Simulation summary

When VAu3 in P4/mmm, no. 123 is calculated with LDA, the largest atomic magnetic moment is 0.93 Bohr magnetons, the magnetization is 0.00 T, the magnitude of the spin polarization at the Fermi level is 0.0 % and the energetic preference for ferromagnetism over the lowest-lying alternative ordering is -11 meV per magnetic atom.